According to WC, In2Pt (I4/mcm) has a D(E) averaged from about 0.4 eV below to about 0.4 eV above E_F of 0.401 states/eV per atom.
According to WC, NbCoNiAl (F-43m) has a D(E) averaged from about 0.4 eV below to about 0.4 eV above E_F of 0.936 states/eV per atom and a spin polarization around the Fermi energy of -14.48 %.
At the SOGGA level, Ag3BiSe4 (Pmm2) shows a D(E) averaged from about 0.4 eV below to about 0.4 eV above E_F of 0.669 states/eV per atom.
According to r²SCAN, Sr2HfZrP4 (P2/m) (P2/m order with 46% unlike pairs) has a D(E) averaged from about 0.4 eV below to about 0.4 eV above E_F of 0.118 states/eV per atom.
At the MVS level, Au7Pd2In2 (C2/m) shows a D(E) averaged from about 0.4 eV below to about 0.4 eV above E_F of 0.350 states/eV per atom.
According to HISS, Y4Au4SiGe3 (Cm) has a D(E) averaged from about 0.4 eV below to about 0.4 eV above E_F of 0.331 states/eV per atom.
At the rev-vdW-DF2 level, VSe2 (P-3m1) (spins alternating (10-11) planes) shows a D(E) averaged from about 0.4 eV below to about 0.4 eV above E_F of 0.688 states/eV per atom, a maximum site-projected spin moment of 0.000 Bohr magnetons and a relative energy vs. FM start of 2.71 meV per V atom.
At the PBEsol level, HoPo (I4/mmm) (remark: doubtful) shows a D(E) averaged from about 0.4 eV below to about 0.4 eV above E_F of 2.532 states/eV per atom.
At the r²SCAN level, MnRh5Ga6 (Immm) shows a D(E) averaged from about 0.4 eV below to about 0.4 eV above E_F of 0.327 states/eV per atom.
According to r²SCAN, CoPtNi6Si8 (Pm) (-2% biaxial strain in the (001) plane) has a D(E) averaged from about 0.4 eV below to about 0.4 eV above E_F of 0.259 states/eV per atom, a total energy per atom referenced to zero strain of 8.397 meV per atom and an average in-plane stress (tensile positive) of -5.082 GPa.
At the r²SCAN+rVV10 level, VZr3Se5Te3 (P3m1) shows a D(E) averaged from about 0.4 eV below to about 0.4 eV above E_F of 0.334 states/eV per atom, a spin polarization around the Fermi energy of 42.45 % and a maximum site-projected spin moment of 1.659 Bohr magnetons.
At the r²SCAN level, Ni6PtGe4 (P3m1) (applied [11-20]–[0001] shear of +1.5%) shows a D(E) averaged from about 0.4 eV below to about 0.4 eV above E_F of 0.558 states/eV per atom, a total energy per atom referenced to zero strain of 0.291 meV per atom and a shearing stress of 0.495 GPa.
According to PBEsol, HfZr2Co9 (R-3m) has a D(E) averaged from about 0.4 eV below to about 0.4 eV above E_F of 1.496 states/eV per atom.
At the optB88-vdW level, Ti4CoCu8Al3 (P4/mmm) (8 GPa) shows a D(E) averaged from about 0.4 eV below to about 0.4 eV above E_F of 0.758 states/eV per atom, a spin polarization around the Fermi energy of -10.50 % and a maximum site-projected spin moment of 1.176 Bohr magnetons.
According to AM05, ZrCoGe (Pnma) has a D(E) averaged from about 0.4 eV below to about 0.4 eV above E_F of 0.724 states/eV per atom.
At the rev-vdW-DF2 level, AlB5N3P3 (Amm2) (remark: doubtful) shows a D(E) averaged from about 0.4 eV below to about 0.4 eV above E_F of 0.184 states/eV per atom.